First-principles data

Crystal & Case & Method & Remark & Result \\
\hline
SiH₃N(CH₃)₂/CoSi(100) adsorption system (Co/Si-terminated, 3.4 CO/nm² preadsorbed) & 1.17 nm² cell & r²SCAN+rVV10//rev-vdW-DF2 & the same calculation in rev-vdW-DF2 missed its lab check on clean surfaces; an adsorbed state may be short-lived; it may split as it lands; the slab's lower magnetic state isn't used & energy of adsorption (negative = exothermic) -2.56 eV \\
SiBr₂ on Si-terminated NbSi₂(101̄2) with 15.6 preadsorbed Si atoms per nm² & 1.53 nm² cell & optB88-vdW//rev-vdW-DF2 & the same calculation in rev-vdW-DF2 missed its lab check on clean surfaces; the surface itself rearranges; an adsorbed state may be short-lived; the layer has a lower arrangement that the search missed; the layer is metastable & energy of adsorption (negative = exothermic) -2.62 eV \\
atomic N adsorbed on fluorinated anatase TiO2(001), with 4.7 terminal F per nm² & coverage 0.78 per nm² & r²SCAN+rVV10 & not checked against measurements; the real surface's reconstruction is left out; a bond of the surface opens & adsorption energy, defined as E(adsorbate/surface) − E(surface) − E(free adsorbate) -1.83 eV; Ead referenced to 0.5 N₂ 2.97 eV \\
SiMe4 adsorbed on bare Al(111) & coverage 0.91 per nm², intact & r²SCAN+rVV10 & this method missed its lab check & adsorption energy, defined as E(adsorbate/surface) − E(surface) − E(free adsorbate) -0.32 eV \\
SF₆/hydroxylated m-HfO₂(001), bridging OH density 7.6 nm⁻² & coverage 0.95 per nm², intact & HSE06-D3//r²SCAN+rVV10 & not checked against measurements & adsorption energy, defined as E(adsorbate/surface) − E(surface) − E(free adsorbate) -0.32 eV \\
RuCp2 adsorbed on Ru(10-15) precovered with 1.8 (Cp) per nm² & 1.69 nm² cell & rev-vdW-DF2 & this method missed its lab check on clean surfaces; an adsorbate's ring lies on the surface, and has nearly left its metal & energy of adsorption (negative = exothermic) -2.59 eV \\
SiHCl₃* on Si-terminated C54-TiSi₂(111) precovered by I* at 5.9 nm⁻² & 1.36 nm² cell & optB88-vdW//rev-vdW-DF2 & the same calculation in rev-vdW-DF2 missed its lab check on clean surfaces; the layer has a lower arrangement that the search missed & energy of adsorption (negative = exothermic) -0.51 eV \\
Al(CH₃)₃ on Al/Sc-terminated Al₃Sc(111) + 2.5 Me-amd/nm² precoverage & 2.03 nm² cell, Me-amd: N,N'-dimethylacetamidinate & rev-vdW-DF2 & this method missed its lab check on clean surfaces; the layer rearranges into a higher form than its reference, and a lower one may exist & energy of adsorption (negative = exothermic) -1.02 eV \\
NH₂ on clean tetragonal SrTiO₃(001) with an outermost TiO₂ layer & coverage 0.83 per nm², intact & ωB97M-V//r²SCAN+rVV10 & not checked against measurements; the real surface's reconstruction is left out & adsorption energy, defined as E(adsorbate/surface) − E(surface) − E(free adsorbate) -1.08 eV \\
acetylacetone (enol) adsorbed on GaAs(100)-(2×2), ending in As dimers with one H each & coverage 0.78 per nm², intact & r²SCAN+rVV10 & not checked against measurements & adsorption energy, defined as E(adsorbate/surface) − E(surface) − E(free adsorbate) -0.63 eV \\
(CH₃)₃CNH₂ on CO/Ir(111) at a precoverage of 7.8 CO/nm² & 1.03 nm² cell & optB88-vdW//rev-vdW-DF2 & the same calculation in rev-vdW-DF2 missed its lab check on clean surfaces; the layer rearranges into a higher form than its reference, and a lower one may exist & energy of adsorption (negative = exothermic) -0.94 eV; ΔE_ads relative to the clean surface (positive = weaker adsorption) 0.68 eV \\
PH₃ on a GaN(0001) slab with 75% as many F as top Ga atoms & coverage 0.95 per nm², intact & r²SCAN+rVV10 & not checked against measurements; the slab has an unscreened polarization field; a bond of the surface opens & adsorption energy, defined as E(adsorbate/surface) − E(surface) − E(free adsorbate) -1.79 eV \\